Simulation summary

When the band of the C-C stretch of CH bonded to two C (mixed with the bend of CH bonded to two C; the highest in wavenumber of 4 such; 2 modes per cell) at the reacting site after the step O-H* + SiPh(OMe)3 → O-SiPh(OMe)2* + MeOH on α-cristobalite SiO2(101) surface with 4.9 single silanol groups per nm² (1.6 nm² surface cell) is calculated with rev-vdW-DF2 (remark: not checked against measurements; the product may have lower forms), the surface-normal component of the infrared intensity per cell is 3.0 km/mol.
We ran r2SCAN+rVV10 on the band of the Si-H stretch of SiH bonded to three Si (one mode per cell) at the reacting site after the step NH3(g) → NH2* + H* (at the two atoms of one dimer (bare Si and bare Si)) on clean Si(001)-2×1 (2.4 nm² cell) (remark: not checked against measurements; this method's intensities are noisy on Si and Ge, and weak ones by twofold or more; the product may have lower forms) and found that its surface-normal component of the infrared intensity per cell is 14 km/mol.